Simulation summary

orthorhombic copper gold arsenide (Cu5Au6As) (space group Immm, no. 71) by r²SCAN -> CIELAB lightness 84, CIELAB red-green coordinate a* 0.00, color parameter b* 7, chroma (C*ab) 7
monoclinic lanthanum nickel germanide (La5Ni2Ge5) (space group C2/m, no. 12) by r²SCAN -> electronic DOS at the Fermi energy 0.64 per eV per atom
orthorhombic V3Ru3Ir2 intermetallic (space group Pmmm, no. 47) by r²SCAN -> second-order elastic constant C44 188 GPa, second-order elastic constant C55 95.4 GPa, second-order elastic constant C66 162 GPa
Y3Mg3PdCu2 (space group P-62m) by r²SCAN -> unscreened intraband plasma energy 3.65 eV, minimum unscreened plasma energy over polarizations 3.11 eV, lowest plasmon energy 11.66 eV, plasmonic quality factor −ε1/ε2 at 633 nm 0.57, αs (opaque sample) 35 %, visible light transmittance of a 10 nm film 35 %